Zr2HfO6 in No. 139, at a pressure of 4.5 GPa / r2SCAN / cell parameter a 3.567 Å / c lattice constant 15.14 Å / volumetric mass density 7.881 g cm⁻³ / ⟨d_NN⟩ 2.181 Å / smallest first-neighbour distance of zirconium 2.188 Å / maximum distance from Zr to its first-shell neighbors 2.190 Å
Re6Pb2MnO18 in No. 166 / PBE+U / cell parameter a 10.60 Å / c lattice constant 11.30 Å
Ta2Nb3VN6 in No. 156, P3m1 ordered phase, 10% dissimilar pairs / r2SCAN / cell parameter a 2.921 Å / c lattice constant 17.05 Å / volumetric mass density 10.22 g cm⁻³ / ⟨d_NN⟩ 2.196 Å
ordered W0.25Mo0.75N in No. 186, at a pressure of 5 GPa / PBEsol / cell parameter a 5.644 Å / c lattice constant 5.638 Å / volumetric mass density 11.27 g cm⁻³ / ⟨d_NN⟩ 2.129 Å
Ti2CSi in No. 25, (001) in-plane biaxial strain of +0.8% / PBEsol / cell parameter a 2.820 Å / unit-cell edge length b 2.980 Å / c lattice constant 6.397 Å / volumetric mass density 4.197 g cm⁻³ / ⟨d_NN⟩ 2.267 Å / smallest first-neighbour distance of titanium 2.107 Å
ordered In0.5GaAl0.5Se3 in No. 146, (0001) in-plane biaxial strain of -1.6% / PBEsol / cell parameter a 6.455 Å / c lattice constant 17.93 Å / volumetric mass density 5.814 g cm⁻³ / ⟨d_NN⟩ 2.518 Å / smallest first-neighbour distance of selenium 2.497 Å / maximum distance from Se to its first-shell neighbors 2.832 Å
ordered Hf0.5Zr0.25Ti0.25O2 in No. 6, (010) in-plane biaxial strain of +4.5% / PBEsol / cell parameter a 5.563 Å / unit-cell edge length b 3.298 Å / c lattice constant 7.912 Å / volumetric mass density 7.376 g cm⁻³ / ⟨d_NN⟩ 2.028 Å / smallest first-neighbour distance of titanium 1.913 Å
In3Te2S in P-3m1, -0.75% biaxial strain in the (0001) plane / r2SCAN / cell parameter a 4.252 Å / c lattice constant 10.52 Å / volumetric mass density 6.366 g cm⁻³ / ⟨d_NN⟩ 2.957 Å / smallest first-neighbour distance of sulfur 2.879 Å / maximum distance from S to its first-shell neighbors 2.879 Å